DFT results

## RuPtNi2Al4 (R-3m)
SevenNet-0 (machine-learned potential) results
compression modulus: 178 GPa